First-principles data

When Ti diffusion along the Σ3 (111)[1-10] symmetric tilt grain boundary in fcc Al is calculated with PBEsol (remark: the same calculation in r2SCAN missed its lab check), the migration barrier of the pair of substitutional Ti and a vacancy on Al sites (along [1-10]) is 1.58 eV and the migration barrier of the pair of substitutional Ti and a vacancy on Al sites (along [11-2]) is 1.58 eV.